Calculated properties

- La2CoPtGe4 (space group Amm2), (110) slab, 6.1 Å thick: hybrid DFT (HSE06) (remark: doubtful: it includes the strain energy of another functional's geometry) surface energy 1.20 J/m²
- InGa4P2N2Sb (space group Cm): DFT (r2SCAN) volume 18.6 Å³ per atom
- stannite copper zinc germanium sulfide (space group I-42m), As replacing Ge, 1/5 substitution: hybrid DFT (HSE06) lattice constant a 5.322 Å, lattice constant c 10.76 Å, mean distance from the doped site to its 4 nearest neighbours 2.353 Å, change in volume per atom 0.775 %
- V2Ru3Ir3 (space group P-6m2), neutral Ru vacancy, 24-atom supercell: DFT (PBEsol) density of states within about 0.4 eV of the Fermi level 0.970 states/eV per atom
- Pb2SnSeTe2 (space group P3m1), (11-20) slab, 4.4 Å thick: optB86b-vdW electron affinity 3.72 eV
- V3InC2 (space group P6_3/mmc), neutral In antisite on the vanadium site (3-fold site), supercell size: 48 atoms, reference: pure elements: hybrid DFT (HSE06) (remark: doubtful: it includes the strain energy of another functional's geometry) defect formation energy 3.56 eV
- La2GaAl2Ge (space group P-6m2), (11-20) surface, 8.6 Å film: hybrid DFT (HSE06) work function 3.87 eV
- Fe3PtNi4 (space group R-3m), neutral Ni vacancy (next to 6 Fe and 6 Ni), 32-atom cell: r2SCAN+rVV10 density of states within about 0.4 eV of the Fermi level 0.792 states/eV per atom, spin polarisation near the Fermi level -66.06 %, largest spin moment on one atom 3.083 μB
- V5CrPd2 (space group P-4m2): DFT (PBEsol) energy of formation -0.10 eV per atom
- Ni3Ge2 (space group P2/c), As replacing Ge (6-fold site), 1/12 substitution: DFT (r2SCAN) substitution energy 0.24 eV
- KLaTi2O6 (space group C2/m), N replacing O (4-fold site), 1/18 substitution: DFT-LDA net spin moment of the cell 1 μB, largest spin moment on one atom 0.855 μB
- BaZnO2 (barium zincate) (space group Pna2_1), (010) slab, 3.7 Å thick: HSE12 electron affinity 0.93 eV
- ZrSnS4 (space group Pmn2_1), ultrathin sheet, 2L: r2SCAN+SOC calculated smallest direct gap 1.165 eV
- HfNH (space group F-43m), (110) slab, 8.7 Å thick: hybrid DFT (HSE06) electron affinity 2.47 eV
- Hf3C2N (space group P-3m1): DFT (r2SCAN) lattice constant a 3.258 Å, lattice constant c 7.978 Å, density 12.99 g/cm³, mean distance to the nearest neighbour 2.281 Å, shortest distance between two atoms 2.258 Å
- Ti2Rh3Cu (space group P-3m1), (10-10) slab, 7.4 Å thick: SOGGA work function 4.12 eV
- ZrCoGe (space group P4/nmm): vdW-DF2 volume 16.9 Å³ per atom
- MnGa2S3Te (space group P1), Zn replacing Ga (site 1 of 2), 1/10 substitution: r2SCAN+rVV10 (remark: doubtful: it includes the strain energy of another functional's geometry) substitution energy 0.81 eV
- Tl5BiTe4 (space group C2/m), (110) slab, 8.8 Å thick: DFT-LDA electron affinity 3.79 eV
- Ni3Sn2Sb (space group Cmcm): BEEF-vdW density of states within about 0.4 eV of the Fermi level 0.484 states/eV per atom
- Mg2Pb3S5 (space group C2/m), Bi substituting for Mg, 1 in 6: hybrid DFT (HSE06) calculated widest gap near the Fermi level 0.374 eV, calculated gap between filled and empty levels 0.000 eV
- Ti2NiAs (space group P-1), Pb replacing As, 1/8 substitution: r2SCAN+SOC density of states within about 0.4 eV of the Fermi level 0.814 states/eV per atom
- PtAuAg2 (space group C2/m): DFT (PBEsol) energy of formation -0.03 eV per atom
- AlGeTe3, neutral Ge vacancy in a sheet, 40-atom supercell: HSEsol calculated widest gap near the Fermi level 0.827 eV, largest spin moment on one atom 0.146 μB